r2SCAN + SOC predicts that C18H14N4O2 (P-1) has a valence spin splitting of 0.00 meV, a valence spin splitting coefficient α of 0.00 eV Å, a conduction spin splitting of 0.00 meV and a conduction spin splitting coefficient α of 0.00 eV Å.
r2SCAN + SOC gives SrCu2F8 (C2/m) a valence spin splitting of 0.00 meV, a valence spin splitting coefficient α of 0.00 eV Å, a conduction spin splitting of 0.00 meV and a conduction spin splitting coefficient α of 0.00 eV Å.
r2SCAN + SOC predicts that Rb2Pb(CO3)2 (R-3m) has a valence spin splitting of 0.00 meV, a valence spin splitting coefficient α of 0.00 eV Å, a conduction spin splitting of 0.00 meV and a conduction spin splitting coefficient α of 0.00 eV Å.
r2SCAN + SOC predicts that C7H10N2O5 (P21) has a valence spin splitting of 0.00 meV and a conduction spin splitting of 0.00 meV.
r2SCAN + SOC predicts that francium silver scandium fluoride (Fr2AgScF6) (Fm-3m) has a valence spin splitting of 0.00 meV, a valence spin splitting coefficient α of 0.00 eV Å, a conduction spin splitting of 0.00 meV and a conduction spin splitting coefficient α of 0.00 eV Å.
r2SCAN + SOC predicts that potassium strontium aluminum phosphide (K3Sr3AlP4) (P63mc) has a valence spin splitting of 0.00 meV, a valence spin splitting coefficient α of 0.06 eV Å and a conduction spin splitting of 0.00 meV.
r2SCAN + SOC predicts that silver tantalum molybdenum oxide (AgTaMoO6) (P-31c) has a valence spin splitting of 0.00 meV, a valence spin splitting coefficient α of 0.00 eV Å, a conduction spin splitting of 0.00 meV and a conduction spin splitting coefficient α of 0.00 eV Å.
r2SCAN + SOC predicts that In3SbSe6 (P21/m) has a valence spin splitting of 0.00 meV, a valence spin splitting coefficient α of 0.00 eV Å, a conduction spin splitting of 0.00 meV and a conduction spin splitting coefficient α of 0.00 eV Å.